| formula | symmetry | case | functional | remark | result |
|---|---|---|---|---|---|
| clean Mo(110) | - | Si atom (in SiH3; bonded to 3 H, and to 3 Mo of the surface) of the adsorbed product of the step SiH3(NiPr2) → SiH3* + NiPr2*, at a coverage of 0.89/nm² | PBEsol ΔSCF on r2SCAN+rVV10 geometries | not checked against measurements; the product may have lower forms | shift in Si 2p3/2 binding energy from that of Si bonded to 3 H and N in SiH₃(NiPr₂) vapor, after adding the surface's pre-adsorption work function -1.84 eV |
| an isolated pair of neutral Mn and Ir atoms | - | lowest electronic state found, relative to the separate atoms | scalar-relativistic r2SCAN | not checked against measurements | energy relative to the separated atoms at R = 0.3 Å 10567.8 eV; energy relative to the separated atoms at R = 0.35 Å 7013.1 eV; energy relative to the separated atoms at R = 0.4 Å 4753.2 eV; energy relative to the separated atoms at R = 0.45 Å 3321.5 eV; energy relative to the separated atoms at R = 0.5 Å 2387.2 eV; energy relative to the separated atoms at R = 0.6 Å 1295.2 eV |
| gaseous BClI⁻ | - | anion of: chloroiodoboron | ωB97M-V//ωB97X-D3(BJ) | - | spin degeneracy of the electronic ground state 1 |
| wurtzite AlN with La on 33.3% of the cation sites | - | (0001) film at -3% biaxial strain, one quasi-random Al32La16N48 cell | r2SCAN+rVV10 | not checked against measurements | cell length a 3.276 angstrom; lattice parameter c 5.544 angstrom |
| reaction Ru(EtCp)(dmpd)* → Ru(cyclo[C(CHCH3)CHCHCHCH])(dmpd)* + H* on Ru(0001) precovered with 1.3 (EtCp) per nm² | - | 1.59 nm² cell, dmpd: 2,4-dimethylpentadienyl | r2SCAN+rVV10//rev-vdW-DF2 | the same calculation in rev-vdW-DF2 missed its lab check on clean surfaces' barriers | forward activation barrier from the adsorbed reactant 0.45 eV; ΔΔE_TS (covered − clean, each vs. gas phase) 0.53 eV |
| amorphous In-Ga-Zn oxide (In:Ga:Zn = 2:1:1) | - | interstitial H (charge 0; as H on metal; nearest metals Ga at 1.9 Å, Zn at 2.6 Å, Ga at 2.7 Å, Ga at 2.8 Å and In at 2.9 Å) | LAK on r2SCAN geometries | not checked against measurements; a learned potential made the glass; this form is never the stable one in HSE06 | In, Ga and H hyperfine-induced ESR width (SD of the full spectrum about its centre) 22.8 mT; standard deviation σ of the entire In, Ga and H hyperfine pattern in ESR after removing the nucleus with the largest contribution 11.1 mT; spin delocalization (participation ratio, fraction of the ~170-atom cell) 0.026 |
| Sn substituting for Al at the Σ5 (310)[001] symmetric tilt grain boundary in NiAl with the CsCl structure | - | area per solute atom of 0.78 nm² | GGA-PBEsol | not checked against measurements | Rice-Wang change in work of separation per solute atom, solute at its most stable site on either fracture surface (negative if embrittling) -0.86 eV |
| reaction 12/13 Al3Ta(s) + AlH3(N(CH3)3)(g) → 9/13 Al4C3(s) + AlN(s) + 12/13 TaC(s) + 6 H2(g) | - | - | r2SCAN+rVV10//rev-vdW-DF2 | this method missed its lab check, putting depositions too far uphill | ΔE_elec of reaction -2.88 eV; Gibbs free energy of reaction at 200 °C and 1 bar partial pressure of each gas -6.49 eV; Gibbs free energy of reaction at 300 °C and 1 bar partial pressure of each gas -7.02 eV; Gibbs free energy of reaction at 400 °C and 1 bar partial pressure of each gas -7.57 eV |
| Ru₂Al₃ | I4/mmm | Ti dopant on an Al site, 4e sublattice of Al | LAK + defect scattering theory | not checked against measurements | average residual resistivity per at.% over crystal directions, dilute limit 12.2 μΩ cm per at.% |
| neutral Ag atom interacting with a neutral Ba atom in vacuum | - | lowest-energy state found, with respect to the isolated atoms | scalar-relativistic r2SCAN | not checked against measurements | energy relative to the separated atoms at R = 0.8 Å 716.8 eV; energy relative to the separated atoms at R = 0.9 Å 451.1 eV; energy relative to the separated atoms at R = 1 Å 282.0 eV; energy relative to the separated atoms at R = 1.1 Å 177.5 eV; energy relative to the separated atoms at R = 1.2 Å 113.4 eV; energy relative to the separated atoms at R = 1.3 Å 73.49 eV |
| polar orthorhombic ZrO₂ (space group 29) with a cation-site Ti fraction of 6.25% | - | polar-phase (111) in-plane lattice, ε_∥ = +3%, this phase in its lowest-energy epitaxial orientation, single quasirandom Zr₃₀Ti₂O₆₄ supercell | HSE06 on r2SCAN+rVV10 geometries | not checked against measurements; the best-oriented polar phase is strongly distorted | computed E_gap (counting any defect levels) 4.8 eV |
| hydroxylated monoclinic ZrO2(-111), with 4.5 bridging OH per nm² | - | reaction Hf(OtBu)4 → Hf(OtBu)3* + OtBu* (Hf(OtBu)4 = tetrakis(tert-butoxo)hafnium), 1.33 nm² cell, gas at 10 Pa | transition-state theory on HSE06-D3(BJ)//r2SCAN+rVV10 | r2SCAN+rVV10 missed its lab check on sticking probabilities; a lower path may exist; crowded by its periodic images; includes a rearrangement of the surface; the saddle may be that of another motion; with estimated vibrations | log10 k_fwd (k_fwd in s⁻¹, adsorbed reactant) at 250 °C 3.2 |